Simulation summary

## FePtCu2 (space group I-4m2)
r2SCAN+rVV10 results
electronic density of states near the Fermi level (within about 0.2 eV): 0.576 states/eV per atom
Fermi velocity averaged over the Fermi surface: 3.427 10⁵ m/s
spin polarization near the Fermi level: -58.65 %
maximum local spin moment: 3.350 μ_B

## Ba3Pt7Ga2 (100) (space group C2/m), film thickness 9.2 Å
DFT-HSE06 results
electronic density of states near the Fermi level (within about 0.2 eV): 0.321 states/eV per atom

## Ir3Se2Te4 (100) (space group C2/m), film thickness 9.7 Å
N12 results
electronic density of states near the Fermi level (within about 0.2 eV): 0.559 states/eV per atom

## Pt2Ag3 (space group R-3m), (10-11) surface, 9.6 Å film
optB88-vdW results
electronic density of states near the Fermi level (within about 0.2 eV): 0.516 states/eV per atom

## Ta6NbCo6 (10-11) (space group R-3m), film thickness 4.2 Å
DFT-HSE06 results
electronic density of states near the Fermi level (within about 0.2 eV): 0.506 states/eV per atom
spin polarization near the Fermi level: -15.74 %
maximum local spin moment: 1.684 μ_B

## Sc4ZrZn (110) (space group P4/mmm), film thickness 9.1 Å
DFT-PBEsol results
electronic density of states near the Fermi level (within about 0.2 eV): 1.546 states/eV per atom

## HfPd3Al2 (space group P-3m1), (10-10) surface, 3.8 Å film
N12 results
electronic density of states near the Fermi level (within about 0.2 eV): 0.770 states/eV per atom

## VNi2Te3 (space group P21/m), sheet, layer number N = 1
rVV10 results
electronic density of states near the Fermi level (within about 0.2 eV): 0.670 states/eV per atom

## ordered Sr0.5Ca0.5Ag (110) (space group P4/mmm), film thickness 8.0 Å
DFT (LDA) results
remark: doubtful
electronic density of states near the Fermi level (within about 0.2 eV): 0.734 states/eV per atom

## GaSn2Sb (space group I-42d)
HSEsol results
electronic density of states near the Fermi level (within about 0.2 eV): 0.008 states/eV per atom

## CaLa2Pd2 (100) (space group P4/mbm), film thickness 11.9 Å
WC results
electronic density of states near the Fermi level (within about 0.2 eV): 0.970 states/eV per atom

## Zr2PtGe (010) (space group P21/m), film thickness 7.8 Å
DFT-r2SCAN results
electronic density of states near the Fermi level (within about 0.2 eV): 0.669 states/eV per atom

## Pd8AgGa2 (110) (space group C2/m), film thickness 3.8 Å
DFT-r2SCAN results
electronic density of states near the Fermi level (within about 0.2 eV): 0.526 states/eV per atom

## Ru2Co3Ni2 (11-20) (space group R3m), film thickness 3.8 Å
DFT-r2SCAN results
electronic density of states near the Fermi level (within about 0.2 eV): 1.057 states/eV per atom
spin polarization near the Fermi level: -41.87 %
maximum local spin moment: 2.167 μ_B

## Sc2InSe (space group R-3m)
DFT-r2SCAN results
electronic density of states near the Fermi level (within about 0.2 eV): 0.531 states/eV per atom
Fermi velocity averaged over the Fermi surface: 4.054 10⁵ m/s

## ordered Ge0.4Si0.6C (space group Imm2), sheet, layer number N = 1
DFT-HSE06 results
electronic density of states near the Fermi level (within about 0.2 eV): 0.091 states/eV per atom

## PdTi2Ge2 (100) (space group P4/mbm), film thickness 12.8 Å
optB88-vdW results
electronic density of states near the Fermi level (within about 0.2 eV): 0.907 states/eV per atom

## ScAgGe (11-20) (space group P-6m2), film thickness 4.3 Å
DFT-HSE06 results
electronic density of states near the Fermi level (within about 0.2 eV): 0.456 states/eV per atom

## Y5Ir2, (001) film, about 7 Å thick, with Ru for the outermost Ir
DFT-r2SCAN results
electronic density of states near the Fermi level (within about 0.2 eV): 0.844 states/eV per atom

## YNiAl3 (001) (space group Pnma), film thickness 10.6 Å
DFT-r2SCAN results
electronic density of states near the Fermi level (within about 0.2 eV): 0.443 states/eV per atom

## Hf4RuZn3 (110) (space group P4/mmm), film thickness 6.9 Å
DFT-PBEsol results
electronic density of states near the Fermi level (within about 0.2 eV): 0.983 states/eV per atom

## HfMoGe (001) (space group Pnma), film thickness 16.5 Å
DFT-r2SCAN results
electronic density of states near the Fermi level (within about 0.2 eV): 0.505 states/eV per atom

## Ru2RhAl3 (10-10) (space group P-3m1), film thickness 7.3 Å
HSE12s results
electronic density of states near the Fermi level (within about 0.2 eV): 0.325 states/eV per atom

## TiCrAlC (space group P-6m2), (11-20) surface, 4.4 Å film
DFT-PBEsol results
electronic density of states near the Fermi level (within about 0.2 eV): 0.595 states/eV per atom